At the vdW-DF-C09 level, neutral Al_{Ni} in Al1 Cu1 Ni1 (P3m1) (27-atom supercell, referenced to the pure elements) (remark: doubtful: it includes the strain energy of another functional's geometry) shows a formation energy E_f of -0.47 eV.
At the DFT-PBE level, the D022 NbAl₃ (1 0 0) surface (7.7 Å thick film) (remark: doubtful: it includes the strain energy of another functional's geometry) shows a γ_surf of 2.01 J/m².
According to PBEsol+U, CsCuO2 (Cmcm) has a theoretical largest eigenvalue gap in the neighborhood of the Fermi level of 1.301 eV and a theoretical HOMO-LUMO gap of 1.127 eV.
According to DFT-PBE, the Ge1 Si1 Ta1 (0 0 1) surface (C2) (13.3 Å thick film) has a work function Φ of 4.41 eV.